Simulation summary

Formula	Case	Theory	Remark	BE(C 1s) relative to E_vac of the surface prior to adsorption (single-line experimental calibration) [eV]
amorphous HfO2 with 6.7 OH per nm²	C atom (bonded to 3 H and C; one of 4 alike) of intact adsorbed SiH3(NiPr2), coverage 0.84 per nm²	PBEsol ΔSCF on r2SCAN+rVV10 geometries	its lab check passed, but had no case like this; one small patch, and a learned potential made the glass	289.78